Within GGA-PBEsol, KHCl2 [R-3m, no. 166] (remark: without LO-TO splitting) is found to have a highest phonon wavenumber at q = 0 (without LO–TO splitting) of 967 1/cm. SrCaZn [P4/nmm, no. 129] was studied in AM05, where its ΔH_f equals -0.05 eV atom⁻¹. Within r²SCAN+D3(BJ), Ga2Te2BrI [Cm, no. 8] is found to have a calculated smallest valence-to-conduction band gap at the same k-point of 1.228 eV. ScSn3C3N [Pm, no. 6] was studied in HSE06 hybrid DFT, where its lowest zone-center optical phonon frequency (negative if imaginary) equals 99.24 1/cm.